DFT results

HSE06 ΔSCF on r²SCAN+rVV10 geometries run on hydroxylated monoclinic HfO2(-111), with 2.3 terminal OH and 2.3 bridging OH per nm², O atom (in C5H7O2; bonded to C, and to Hf of the surface; accepting an H bond from O; one of 2 alike) of reacted acetylacetone (enol) (split into C5H7O2 (on Hf) and H (on O)), coverage 0.76 per nm² (remark: its lab check passed, but had no case like this; other products may be lower) finished: O 1s binding energy (referenced to the vacuum level of the adsorbate-free surface, calibrated to one measured line) = 536.70 eV, O 1s relative binding energy (substrate line set to zero) = 1.51 eV
HSE06 ΔSCF on r²SCAN+rVV10 geometries run on dehydrated a-SiO₂ surface carrying free OH groups (1.4 per nm²) alongside strained, exposed Si atoms, O atom (bonded to C and Si, and to Si of the surface) of intact adsorbed SiMe3(OEt), 0.69 nm⁻² coverage (remark: its lab check passed, but had no case like this; one small patch, and a learned potential made the glass; the surface is metastable, as it has a lower form) finished: O 1s binding energy (referenced to the vacuum level of the adsorbate-free surface, calibrated to one measured line) = 539.59 eV, O 1s relative binding energy (substrate line set to zero) = 1.43 eV
RPBE ΔSCF on r²SCAN+rVV10 geometries run on bare cubic TaN(100), distorted, O atom (bonded to C, and to Ta of the surface; accepting an H bond from O) of intact adsorbed acetylacetone (enol), coverage 0.65 per nm² (remark: its lab check passed, but had no case like this; the thin slab distorts; the surface is metastable, as it has a lower form; the slab is probably too thin, so it may be 0.4 eV off; at best metastable, as a reacted form is lower) finished: Fermi-referenced O 1s XPS binding energy calibrated to a single measured peak = 531.72 eV
HSE06 ΔSCF on r²SCAN+rVV10 geometries run on Si(100)-(2×1) with the dangling bond of every dimer atom saturated by one H, O atom (in C2H4O2; bonded to C, and to Si of the surface) of reacted acetic acid (inserted into a surface Si-Si bond), 0.85 nm⁻² coverage (remark: other products may be lower) finished: O 1s binding energy (referenced to the vacuum level of the adsorbate-free surface, calibrated to one measured line) = 536.35 eV
r²SCAN ΔSCF on r²SCAN+rVV10 geometries run on Ru(0001), with a quarter layer of O in hcp hollows (2×2), surface O atom (bonded to 2 Ru, and to Si of the adsorbate; 0.6 Å above the adsorbate-free surface's top heavy atom) beside reacted SiCl4 (split into Cl2Si (on O and Ru) and 2 × Cl (on Ru)), coverage 0.99 per nm² (remark: its lab check passed, but had no case like this; other products may be lower) finished: Fermi-referenced O 1s XPS binding energy calibrated to a single measured peak = 529.89 eV
r²SCAN ΔSCF on r²SCAN+rVV10 geometries run on bare amorphous InGaZnO4, surface O atom (bonded to Ga, Zn and In, and to Si of the adsorbate; 1.8 Å below the adsorbate-free surface's top heavy atom) beside intact adsorbed SiF4, coverage 0.86 per nm² (remark: its lab check passed, but had no case like this; one small patch, and a learned potential made the glass) finished: O 1s binding energy (referenced to the vacuum level of the adsorbate-free surface, calibrated to one measured line) = 536.92 eV, O 1s relative binding energy (substrate line set to zero) = 0.88 eV, initial-state contribution to the O 1s core-level shift relative to the substrate peak = 0.57 eV, final-state term of ΔE_B(O 1s) relative to the substrate peak = 0.31 eV
PBEsol ΔSCF on r²SCAN+rVV10 geometries run on Mo(110)-(2×1) with 0.5 ML of O in threefold hollow sites, O atom (in CH3O3S; bonded to S, and to Mo of the surface) of reacted MeSO3H (split into CH3O3S (on Mo) and H (on O)), 0.89 nm⁻² coverage (remark: its lab check passed, but had no case like this; other products may be lower) finished: Fermi-referenced O 1s XPS binding energy calibrated to a single measured peak = 532.48 eV
RPBE ΔSCF on r²SCAN+rVV10 geometries run on bare, unpassivated (100) TiN, O atom (in C2F3O2; bonded to C, and to Ti of the surface; one of 2 alike) of reacted CF3COOH (split into C2F3O2 (on Ti) and H (on N)), 0.86 nm⁻² coverage (remark: its lab check passed, but had no case like this; other products may be lower) finished: Fermi-referenced O 1s XPS binding energy calibrated to a single measured peak = 532.13 eV
r²SCAN ΔSCF on r²SCAN+rVV10 geometries run on bare C54-TiSi2(001), O atom (in OH; bonded to H, and to Si and Ti of the surface; donating an H bond to O) of reacted H2O2 (split into OH (on Ti) and OH (on Si and Ti)), coverage 0.64 per nm² (remark: its lab check passed, but had no case like this; the thin slab distorts; the surface is metastable, as it has a lower form; other products may be lower) finished: Fermi-referenced O 1s XPS binding energy calibrated to a single measured peak = 532.31 eV
r²SCAN ΔSCF on r²SCAN+rVV10 geometries run on bare, unpassivated (110) RuAl, O atom (bonded to C, and to Al and Ru of the surface) of intact adsorbed acetic acid, 1.00 nm⁻² coverage (remark: its lab check passed, but had no case like this) finished: Fermi-referenced O 1s XPS binding energy calibrated to a single measured peak = 531.47 eV
LAK ΔSCF on r²SCAN geometries run on amorphous HfO2 and amorphous SiO2 between TiN(001) electrodes with 1.7 more O per nm², mean line of the regular O atoms 3 to 5.5 Å from the metal in the amorphous HfO2 in a stack (remark: one small model of the interface; the oxide's binding energies are probably too high) finished: XPS binding energy of O 1s with respect to the Fermi level, calibrated to a single experimental line = 531.40 eV
PBEsol ΔSCF on r²SCAN+rVV10 geometries run on clean surface of Al₂O₃ in the amorphous phase, surface O atom (bonded to 2 Al, and to Ti of the adsorbate; 0.1 Å above the adsorbate-free surface's top heavy atom; one of 2 alike) beside reacted TiCl4 (split into Cl3Ti (on Al and O) and Cl (on Al)), 0.90 nm⁻² coverage (remark: its lab check passed, but had no case like this; one small patch, and a learned potential made the glass; other products may be lower) finished: O 1s binding energy (referenced to the vacuum level of the adsorbate-free surface, calibrated to one measured line) = 537.21 eV, O 1s relative binding energy (substrate line set to zero) = 0.32 eV
r²SCAN ΔSCF on r²SCAN+rVV10 geometries run on amorphous Si₃N₄ slab terminated by NH₂ (4.3 nm⁻²) and NH (4.3 nm⁻²), O atom (in C2F3O2; bonded to C) of reacted CF3COOH (split into C2F3O2 (on Si) and H (on N)), 0.86 nm⁻² coverage (remark: its lab check passed, but had no case like this; one small patch, and a learned potential made the glass; the surface is metastable, as it has a lower form; other products may be lower; less sure, as electrons probably drifted into a level that the hole pulls down) finished: O 1s binding energy (referenced to the vacuum level of the adsorbate-free surface, calibrated to one measured line) = 537.10 eV
PBEsol ΔSCF on HSE06 geometries run on nitrided GeO2 on Ge(001), mean line of the regular O atoms inside the amorphous GeO2 in a stack (remark: one small model of the interface) finished: O 1s core-level binding energy referenced to the Ge VBM, calibrated against one measured line = 531.67 eV
HSE06 ΔSCF on r²SCAN+rVV10 geometries run on hydroxylated (001) face of monoclinic-phase ZrO₂ bearing 7.5 bridging OH groups per square nanometer, surface O atom (bonded to 3 Zr; 1.8 Å below the surface's top heavy atom; one of 4 alike) (remark: its lab check passed, but had no case like this) finished: O 1s BE (vs. E_vac, one-point calibration to experiment) = 534.95 eV, O 1s relative binding energy (substrate line set to zero) = -0.10 eV